## Ta at the Σ5 (210)[001] symmetric tilt grain boundary in fcc Ir, substituting on the most compressed Ir site, one solute atom per 0.83 nm²
r²SCAN results
remark: this method missed its lab check
segregation energy ΔE_seg from a bulk Ir substitutional site (negative if bound): 0.15 eV